According to r²SCAN+rVV10, CuSbAs₂ [No. 115] has a mass density of 5.84 g/cm³, an energy relative to the most stable decomposition products of 78 meV atom⁻¹, a crystal binding energy relative to isolated atoms of 3.19 eV atom⁻¹ and a DOS at the Fermi level of 0.16 per eV per atom. According to r2SCAN, KCu₃S₂ [No. 12] has a mass density of 4.58 g/cm³, an energy relative to the most stable decomposition products of 23 meV atom⁻¹ and a crystal binding energy relative to isolated atoms of 3.65 eV atom⁻¹. In experiments on KCu3S2 (C2/m), the density is 4.46 g/cm³ (CsAg3S2 type, X-ray density, X-ray diffraction).